DFT results

Ta_Ge-doped rutile-type GeO2 (P42/mnm) at 2.08% Ge-site occupancy (7.5×10^20 cm^-3), periodic array of neutral dopants, at the undoped r2SCAN lattice, no spin-orbit coupling / LAK on r2SCAN geometries (remark: not checked against measurements; dopant states pin the Fermi level, so the carrier count is an estimate) / ⟨E⟩ − E_VBM of the lowest minority-spin Ta d conduction-band level: 5.13 eV / bottom of the lowest minority-spin Ta d level in the conduction band, above the valence band edge: 4.98 eV / upper edge of the lowest minority-spin Ta d band in the conduction band, above the VBM: 5.37 eV / electron filling of the lowest spin-minority Ta d-derived level in the conduction band: 0.0 % / Ta-projected weight of the lowest spin-minority Ta d state in the conduction band: 49 %